DFT results

Q: What does r2SCAN on HSE06 geometries give for a Mg-for-Hf substitution adjacent to a S-for-O substitution (MgHf–SO) in monoclinic HfO2 (P2_1/c) (charge -1, spin 1/2, on the O site with 3 Hf at a mean 2.08 Å, about C1 symmetry, nucleus: Hf with 6 O at 2.04 to 2.23 Å and 1 S at 2.75 Å, 2.75 Å from the atom with the most spin) (remark: this charge is never the stable one; the isotropic part lacks core polarization)?
A: The isotropic component of the ¹⁷⁷Hf hyperfine tensor is 28.2 MHz and the axial part (A∥ − A_iso)/2 of the ¹⁷⁷Hf hyperfine tensor is 5.62 MHz.

Task: estimate the HSE result for an Al-for-Zr substitution adjacent to a Ta-for-Hf substitution (AlZr–TaHf) in HfZrO4 (Pc) (polar orthorhombic phase, Hf and Zr in alternate (001) planes, charge -1, spin 1/2, about C1 symmetry, nucleus: Hf with 7 O at 2.09 to 2.32 Å, 3.42 Å from the atom with the most spin) (remark: hardly checked against measurements for such a metal; the isotropic part lacks core polarization).
Answer: isotropic component of the ¹⁷⁷Hf hyperfine tensor 10.7 MHz and axial part (A∥ − A_iso)/2 of the ¹⁷⁷Hf hyperfine tensor -0.51 MHz